WYBaNaO6 (space group F-43m, no. 216) by r2SCAN meta-GGA → electrons per atom (filled shells, Ba 5p) 5.9, band centre from the valence band top (filled shells, Ba 5p) -10.76 eV, electrons per atom (filled shells, Y 4d) 1.3, band centre from the valence band top (filled shells, Y 4d) -2.67 eV, electrons per atom (filled shells, W 5d) 3.0, band centre from the valence band top (filled shells, W 5d) -4.06 eV
ZnPd2Y (space group P63/mmc, no. 194) by r2SCAN meta-GGA → electrons per atom (filled shells, Y 4d) 2.0, band centre from the Fermi level (filled shells, Y 4d) -2.59 eV, electrons per atom (filled shells, Pd 4d) 9.4, band centre from the Fermi level (filled shells, Pd 4d) -3.23 eV, electrons per atom (filled shells, Zn 3d) 10, band centre from the Fermi level (filled shells, Zn 3d) -7.32 eV
KLiMn2Si4O12 (space group C2/m) by r2SCAN+U → electrons per atom (filled shells, O 2p) 5.2, band centre from the valence band top (filled shells, O 2p) -4.30 eV
ScCuBaTe3 (space group Cmcm, no. 63) by r2SCAN+rVV10 → electrons per atom (filled shells, Ba 5p) 6.0, band centre from the valence band top (filled shells, Ba 5p) -13.89 eV, electrons per atom (filled shells, Cu 3d) 9.8, band centre from the valence band top (filled shells, Cu 3d) -2.52 eV, electrons per atom (filled shells, Sc 3d) 1.7, band centre from the valence band top (filled shells, Sc 3d) -2.69 eV